Calculated properties

compound; space group; theory; result; experimental value
hexagonal KVF3; P63/mmc, #194; r²SCAN+U; "density 3.32 g/cm³; energy above competing phases 50 meV/atom"; -
rhombohedral Cu5Ni3O8; R-3m, #166; r²SCAN; "density 6.20 g/cm³; energy above competing phases 55 meV/atom; cohesive energy 4.37 eV/atom; states at Fermi level 0.34 per eV per atom"; -
monoclinic Cd2CoWO6; P21/c, #14; r²SCAN+U; "density 8.15 g/cm³; energy above competing phases 26 meV/atom"; -
orthorhombic As2P2Te; P212121, #19; r²SCAN; "density 3.91 g/cm³; cohesive energy 2.92 eV/atom"; -
monoclinic La3SmAl2; P21/m, #11; r²SCAN; "density 5.72 g/cm³; energy above competing phases 20 meV/atom; states at Fermi level 0.74 per eV per atom"; -
monoclinic MoSeBr3; C2/m, #12; r²SCAN+rVV10; "density 5.22 g/cm³; energy above competing phases 26 meV/atom; cohesive energy 3.23 eV/atom"; -
tetragonal Co8N; P4/mmm, #123; r²SCAN; "density 8.62 g/cm³; cohesive energy 4.66 eV/atom; states at Fermi level 0.779 per eV per atom"; -
tetragonal Pd3CrS4; P42/m, #84; r²SCAN; "density 5.86 g/cm³; energy above competing phases 92 meV/atom; cohesive energy 3.98 eV/atom"; -
tetragonal RbAlSe2; I-42d, #122; r²SCAN+rVV10; "density 3.82 g/cm³; energy above competing phases 64 meV/atom; cohesive energy 3.79 eV/atom"; -
monoclinic BaGdI5; C2/c, #15; r²SCAN+rVV10; "density 4.84 g/cm³; energy above competing phases 105 meV/atom; cohesive energy 3.67 eV/atom"; -
orthorhombic Fe3NiAs4; Pmc21, #26; r²SCAN; "density 7.77 g/cm³; energy above competing phases 34 meV/atom; cohesive energy 3.90 eV/atom; states at Fermi level 0.22 per eV per atom"; -
triclinic PdCl2; P-1, #2; r²SCAN+rVV10; "density 4.38 g/cm³; cohesive energy 3.04 eV/atom"; PdCl2 (phase not stated): density = 4 g/cm³ (291 K), cohesive energy = 2.83 eV per atom (heats of formation)
rhombohedral TlO; R-3m, #166; r²SCAN+rVV10; "density 11.20 g/cm³; cohesive energy 3.37 eV/atom; states at Fermi level 0.008 per eV per atom"; -
rhombohedral LiBeH3; R-3, #148; r²SCAN; "density 0.74 g/cm³; energy above competing phases 27 meV/atom; cohesive energy 2.73 eV/atom"; -
Ta4NiP2; Cmcm; r²SCAN; "density 13.39 g/cm³; energy above competing phases 135 meV/atom; cohesive energy 6.83 eV/atom; states at Fermi level 0.23 per eV per atom"; -
monoclinic Fe2TeO5; P21, #4; r²SCAN+rVV10; "density 5.47 g/cm³; energy above competing phases 119 meV/atom; cohesive energy 4.71 eV/atom"; -
cubic SiF4; I-43m, #217; optB86b-vdW; "density 2.20 g/cm³; energy above competing phases -3131 meV/atom"; density = 2.18 g/cm³
post-perovskite NaNiF3; -; PBE; "density 3.96 g/cm³; energy above competing phases 22 meV/atom; cohesive energy 3.99 eV/atom"; -
monoclinic PdTeS; Pc, #7; r²SCAN; "density 6.05 g/cm³; energy above competing phases 36 meV/atom; cohesive energy 3.41 eV/atom"; -
Na2Hf(OH)6; R-3; r²SCAN+rVV10; "density 3.84 g/cm³; energy above competing phases 11 meV/atom; cohesive energy 4.47 eV/atom"; -
trigonal LuAgTe2; P-3m1, #164; r²SCAN+rVV10; "density 8.14 g/cm³; energy above competing phases 9 meV/atom; cohesive energy 4.18 eV/atom"; LuAgTe2 (trigonal, CuScS2 type, P3m1): density = 8.06 g/cm³ (X-ray)
Sr3Al2Si2; Immm; PBE; "density 3.16 g/cm³; energy above competing phases -29 meV/atom; cohesive energy 3.38 eV/atom; states at Fermi level 0.30 per eV per atom"; -
orthorhombic TlAl2F7; Cmcm, #63; r²SCAN+rVV10; "density 4.92 g/cm³; energy above competing phases 15 meV/atom; cohesive energy 5.13 eV/atom"; -
hematite (Fe2O3); -; r²SCAN+U+rVV10; "density 5.27 g/cm³; energy above competing phases -123 meV/atom"; density = 5.3 g/cm³ (native mineral)
KBa2Te2; P4/nmm; r²SCAN; "density 3.67 g/cm³; energy above competing phases 53 meV/atom; cohesive energy 3.54 eV/atom; states at Fermi level 0.40 per eV per atom"; -
orthorhombic Ba2CuF6; Cmce, #64; r²SCAN; "density 5.56 g/cm³; energy above competing phases 5 meV/atom; cohesive energy 4.90 eV/atom"; -
tetragonal TaNbCo4In2; P4/mmm, #123; r²SCAN; "density 10.30 g/cm³; energy above competing phases 37 meV/atom; cohesive energy 4.86 eV/atom; states at Fermi level 0.28 per eV per atom"; -
RhOBr; Pmmn; r²SCAN+D4; "density 6.17 g/cm³; energy above competing phases 126 meV/atom"; -
trigonal V(OH)2; P-3m1, #164; r²SCAN; "density 3.42 g/cm³; energy above competing phases 134 meV/atom; cohesive energy 4.53 eV/atom"; -
tetragonal ZrNb3; P4/mmm, #123; r²SCAN; "density 7.95 g/cm³; energy above competing phases 36 meV/atom; cohesive energy 6.21 eV/atom; states at Fermi level 1.56 per eV per atom"; -
orthorhombic NiMnCl4; Fdd2, #43; r²SCAN+U; "density 3.38 g/cm³; energy above competing phases 51 meV/atom"; -
cubic Ba2NbMoO6; Fm-3m, #225; r²SCAN+U; "density 6.67 g/cm³; energy above competing phases -74 meV/atom"; -